Calculated properties

Q: What does PBE0-D3(BJ) give for gaseous Mn(acac)2 (acac: acetylacetonato)?
A: The Mn-O bond distance, center to ligand is 2.023 Å, the IAO partial charge of the central Mn atom is 1.41 e and the net Bader charge on the Mn center is 1.54 e.

Task: estimate the ωB97X-D3(BJ) result for gaseous Mn(O2CH) (name: (formato)manganese).
Answer: centre-to-ligand Mn–O distance 2.152 Å and θ(O–Mn–O) 62 degrees

Task: estimate the ωB97X-D3(BJ) result for gaseous MnO2F (name: fluorodioxomanganese) (remark: a ground state's spin is unsure).
Answer: centre-to-ligand Mn–O distance 1.542 Å, interatomic distance d(Mn-F) 1.730 Å, angle between the Mn–F and Mn–O bonds 119 degrees and θ(O–Mn–O) 123 degrees

Task: estimate the ωB97X-D3(BJ) result for gaseous Mn(OH)2⁻ (quintet, anion of: dihydroxomanganese).
Answer: centre-to-ligand Mn–O distance 1.886 Å and θ(O–Mn–O) 168 degrees

Q: What does ωB97X-D3(BJ) give for gaseous MnO2 (name: manganese dioxide)?
A: The centre-to-ligand Mn–O distance is 1.575 Å and the θ(O–Mn–O) is 130 degrees.

Q: What does ωB97X-D3(BJ) give for gaseous MnO3Cl (name: chlorotrioxomanganese)?
A: The centre-to-ligand Mn–O distance is 1.536 Å, the interatomic distance d(Mn-Cl) is 2.113 Å, the angle between the Mn–Cl and Mn–O bonds is 107 degrees and the θ(O–Mn–O) is 112 degrees.